DFT results

With B2GP-PLYP-D3(BJ)//ωB97X-D3(BJ), we obtain for gaseous RuO3F (name: fluorotrioxoruthenium) (remark: not checked against measurements; the double hybrid and the other functionals disagree; spin-contaminated) a VDE of the anion of 5.03 eV.
With ωB97M-V//ωB97X-D3(BJ), we obtain for gaseous CoOCl2 (name: dichlorooxocobalt) (remark: not checked against measurements; spin-contaminated) a VDE of the anion of 5.04 eV.
Calculations on gaseous Mo(CO)(PF3) (name: carbonyl(trifluorophosphine)molybdenum) with CCSD(T)//ωB97X-D3(BJ) (remark: not checked against measurements; spin-contaminated) yield a VDE of the anion of 1.94 eV.
With r2SCAN-D4//ωB97X-D3(BJ), we obtain for gaseous P(SH) (name: (sulfanyl)phosphorus) (remark: not checked against measurements) a VDE of the anion of 1.31 eV.
Calculations on gaseous HfCl2 (name: hafnium dichloride) with CCSD(T)//ωB97X-D3(BJ) (remark: not checked against measurements) yield a VDE of the anion of 1.47 eV.
With r2SCAN-D4//ωB97X-D3(BJ), we obtain for gaseous Se(NH2)2 (name: diamidoselenium) (remark: not checked against measurements; the ion is at best metastable) a VDE of the anion of 1.35 eV.
With B2GP-PLYP-D3(BJ)//ωB97X-D3(BJ), we obtain for gaseous MnI3 (name: manganese triiodide) (remark: not checked against measurements; includes a large, rough spin-orbit shift; probably a little low, as the bonds to iodine come out too short) a VDE of the anion of 4.69 eV.
Calculations on gaseous c-C5F10 (name: decafluorocyclopentane) with r2SCAN-D4//ωB97X-D3(BJ) (remark: not checked against measurements) yield a VDE of the anion of 1.93 eV.
Calculations on gaseous TiF3(OH) (name: trifluoro(hydroxo)titanium) with CCSD(T)//ωB97X-D3(BJ) (remark: not checked against measurements; a large triples correction) yield a VDE of the anion of 2.21 eV.
With PBE0-D3(BJ)//ωB97X-D3(BJ), we obtain for gaseous AlMe2(Me-amd) (name: (N,N'-dimethylacetamidinato)dimethylaluminium) (remark: not checked against measurements; the ion is at best metastable) a VDE of the anion of 0.49 eV.
Calculations on gaseous HfMe2 (name: dimethylhafnium) with r2SCAN-D4//ωB97X-D3(BJ) (remark: not checked against measurements) yield a VDE of the anion of 0.50 eV.
With B2GP-PLYP-D3(BJ)//ωB97X-D3(BJ), we obtain for gaseous GeF(dmamp) (name: (1-dimethylamino-2-methyl-2-propoxo)fluorogermanium) (remark: not checked against measurements; the ion is at best metastable) a vertical detachment energy of the rearranged anion of 0.81 eV.
Calculations on gaseous CF3CH=CF2 (name: 1,1,3,3,3-pentafluoropropene) with CCSD(T)//ωB97X-D3(BJ) (remark: not checked against measurements) yield a VDE of the anion of 1.42 eV.
Calculations on gaseous SnMe3(OCH2CF3) (name: trimethyl(2,2,2-trifluoroethoxo)tin) with r2SCAN-D4//ωB97X-D3(BJ) (remark: not checked against measurements; the ion is at best metastable) yield a VDE of the anion of 1.81 eV.
With B2GP-PLYP-D3(BJ)//ωB97X-D3(BJ), we obtain for gaseous GeHMe2Cl (name: chlorodimethylgermane) (remark: not checked against measurements; the ion is at best metastable) a VDE of the anion of 2.04 eV.
With B2GP-PLYP-D3(BJ)//ωB97X-D3(BJ), we obtain for gaseous Si(CH2SiMe3)F3 (name: trifluoro(trimethylsilylmethyl)silane) (remark: not checked against measurements; the ion is at best metastable) a VDE of the anion of 1.79 eV.
Calculations on gaseous WS3 (name: tungsten trisulfide) with CCSD(T)//ωB97X-D3(BJ) (remark: not checked against measurements; lacks the spin-orbit correction) yield a VDE of the anion of 4.28 eV.
With CCSD(T)//ωB97X-D3(BJ), we obtain for gaseous Mo(CO)2(NH3) (name: amminedicarbonylmolybdenum) (remark: not checked against measurements) a VDE of the anion of 0.81 eV.
With ωB97M-V//ωB97X-D3(BJ), we obtain for gaseous SiHFCl2 (name: dichlorofluorosilane) (remark: not checked against measurements) a VDE of the anion of 2.54 eV.
With B2GP-PLYP-D3(BJ)//ωB97X-D3(BJ), we obtain for gaseous SnMe3F (name: fluorotrimethyltin) (remark: not checked against measurements; the ion is at best metastable) a VDE of the anion of 1.48 eV.
With r2SCAN-D4//ωB97X-D3(BJ), we obtain for gaseous Ir(OMe) (name: methoxoiridium) (remark: not checked against measurements; a ground state's spin is unsure; not a one-electron transition, so may not be a spectrum's first strong band) a VDE of the anion of 1.39 eV.
With ωB97M-V//ωB97X-D3(BJ), we obtain for gaseous Rh(OH) (name: hydroxorhodium) (remark: not checked against measurements; a ground state's spin is unsure; spin-contaminated; not a one-electron transition, so may not be a spectrum's first strong band) a VDE of the anion of 0.99 eV.
Calculations on gaseous LuI (name: lutetium monoiodide) with B2GP-PLYP-D3(BJ)//ωB97X-D3(BJ) (remark: not checked against measurements; includes a large, rough spin-orbit shift; more diffuse functions might bind the anion more; probably a little low, as the bonds to iodine come out too short) yield a VDE of the anion of 0.29 eV.
With B2GP-PLYP-D3(BJ)//ωB97X-D3(BJ), we obtain for gaseous HfCl(NH2)3 (name: triamidochlorohafnium) (remark: not checked against measurements; the ion is at best metastable) a VDE of the anion of 0.99 eV.
With CCSD(T)//ωB97X-D3(BJ), we obtain for gaseous RuOF (name: fluorooxoruthenium) (remark: not checked against measurements; a ground state's spin is unsure; spin-contaminated) a VDE of the anion of 2.73 eV.
Calculations on gaseous ReH (name: rhenium monohydride) with CCSD(T)//ωB97X-D3(BJ) (remark: not checked against measurements; includes a large, rough spin-orbit shift) yield a VDE of the anion of 0.71 eV.
Calculations on gaseous Mo(CO)5(PMe3) (name: pentacarbonyl(trimethylphosphine)molybdenum) with r2SCAN-D4//ωB97X-D3(BJ) (remark: not checked against measurements; more diffuse functions might bind the anion more; the ion is at best metastable) yield a VDE of the anion of 0.44 eV.
Calculations on gaseous OsCl (name: osmium monochloride) with B2GP-PLYP-D3(BJ)//ωB97X-D3(BJ) (remark: not checked against measurements) yield a VDE of the anion of 2.34 eV.
Calculations on gaseous GaH(NH3) (name: amminehydridogallium) with r2SCAN-D4//ωB97X-D3(BJ) (remark: not checked against measurements; the ion is at best metastable) yield an anion vertical detachment energy (anion consists of loosely bound fragments) of 0.45 eV.
Calculations on gaseous In(NMe3) (name: (trimethylamine)indium) with r2SCAN-D4//ωB97X-D3(BJ) (remark: not checked against measurements; more diffuse functions might bind the anion more; the ion is at best metastable) yield a VDE of the anion of 0.23 eV.
Calculations on gaseous SiCl2(NMe2)2 (name: dichlorobis(dimethylamino)silane) with ωB97M-V//ωB97X-D3(BJ) (remark: not checked against measurements; the ion is at best metastable) yield a VDE of the anion of 1.93 eV.
Calculations on gaseous BCl2(OSiMe3) (name: dichloro(trimethylsiloxy)borane) with B2GP-PLYP-D3(BJ)//ωB97X-D3(BJ) (remark: not checked against measurements; the ion is at best metastable) yield a VDE of the anion of 1.51 eV.